## Ag2PtNi (space group No. 156)
PBE results
heat of formation: 0.08 eV atom⁻¹

## Au3AgSn4 (space group No. 51)
PBE results
remark: doubtful: it includes the strain energy of another functional's geometry
heat of formation: -0.11 eV atom⁻¹

## SiC (space group No. 187)
PBEsol results
heat of formation: -0.09 eV atom⁻¹
experiment: SiC (3C, F-43m): formation enthalpy = -62.7 kJ/mol (298 K)

## SiAsI (space group No. 156)
MACE-MPA-0 (machine-learned potential) results
remark: doubtful: it includes the strain energy of another functional's geometry
heat of formation: 0.00 eV atom⁻¹